Calculated properties

Task: estimate the r2SCAN result for the (110) facet of Mg2PdAu8 (C2/m, no. 12) (7.8 Å slab).
Answer: E_vac − EF 4.37 eV

Q: What does LDA give for an ultrathin sheet of Ag2MoBr6?
A: The E_vac − EF is 6.03 eV.

Task: estimate the vdW-DF2 result for the (110) surface of Sc5Ir4In (P4/mmm) (6.6 Å film).
Answer: E_vac − EF 4.21 eV

Q: What does r2SCAN give for the (11-20) surface of Sr2RhZn (R3m) (4.3 Å film) (remark: doubtful)?
A: The E_vac − EF is 2.75 eV.

Q: What does LDA give for the (101) facet of Ti3Ru2Pt (P4/mmm, no. 123) (8.8 Å slab)?
A: The E_vac − EF is 3.43 eV.

Task: estimate the r2SCAN result for the (101) surface of VMo4Ir5 (P4/mmm) (10.8 Å film).
Answer: E_vac − EF 4.41 eV

Task: estimate the PBEsol result for the (110) facet of ZnAl (P4/mmm, no. 123) (7.9 Å slab).
Answer: E_vac − EF 4.53 eV

Q: What does r2SCAN give for the (110) facet of MgSc2Hf (P4/mmm, no. 123) (6.8 Å slab)?
A: The E_vac − EF is 3.36 eV.

Q: What does PBEsol give for the (010) facet of LaRu2AlO6 (Pmn21, no. 31) (11.1 Å slab)?
A: The E_vac − EF is 3.40 eV.

Q: What does SCAN+rVV10 give for the (11-20) facet of PdNiAuIn2 (P3m1, no. 156) (8.7 Å slab)?
A: The E_vac − EF is 4.56 eV.

Task: estimate the HSE06 result for the (100) surface of Mg2ScCu (I4/mmm) (11.1 Å film).
Answer: E_vac − EF 3.46 eV

Q: What does HSE12 give for the (100) facet of In2Sn5 (Immm, no. 71) (8.5 Å slab)?
A: The E_vac − EF is 4.03 eV.

Task: estimate the HSE06 result for the (100) facet of UCuAs2 (P4/nmm, no. 129) (3.9 Å slab) (remark: doubtful).
Answer: E_vac − EF 5.26 eV

Q: What does r2SCAN give for a neutral Hf-site vacancy (V_Hf) (site 1 of 4) in a sheet of Hf4TiSSe9 (30-atom supercell) (remark: doubtful)?
A: The E_vac − EF is 6.06 eV.

Q: What does BEEF-vdW give for the (10-10) facet of Mg2Sc3Pd4 (P-3m1, no. 164) (7.9 Å slab)?
A: The E_vac − EF is 3.72 eV.

Task: estimate the r2SCAN+rVV10 result for the (010) facet of La3Co2Ni4 (C2/m, no. 12) (7.9 Å slab).
Answer: E_vac − EF 3.31 eV

Q: What does PBEsol give for the (10-10) facet of Nb2RuAl3 (P63/mmc, no. 194) (4.5 Å slab) (remark: doubtful)?
A: The E_vac − EF is 3.96 eV.

Task: estimate the HSE06 result for the (10-10) facet of AuCoS2 (R-3m, no. 166) (5.7 Å slab) (remark: doubtful).
Answer: E_vac − EF 5.49 eV

Q: What does optB86b-vdW give for the (010) facet of Y6CSe3S2 (C2/m, no. 12) (17.4 Å slab)?
A: The E_vac − EF is 3.10 eV.

Task: estimate the r2SCAN+SOC result for the (10-10) facet of Ru5Ir (P-62m, no. 189) (16.2 Å slab).
Answer: E_vac − EF 4.39 eV

Task: estimate the HSE06 result for an ultrathin sheet of HfVS2Se2 (remark: doubtful).
Answer: E_vac − EF 6.16 eV

Task: estimate the r2SCAN+rVV10 result for the (010) facet of WAlO4 (Cmmm, no. 65) (10.0 Å slab).
Answer: E_vac − EF 5.15 eV

Q: What does rMS-RPBEl give for the (100) facet of TaNb2Mo5 (I4/mmm, no. 139) (11.2 Å slab)?
A: The E_vac − EF is 4.34 eV.

Task: estimate the MS0 result for the (001) facet of Nb5Se4 (I4/m, no. 87) (5.1 Å slab).
Answer: E_vac − EF 3.78 eV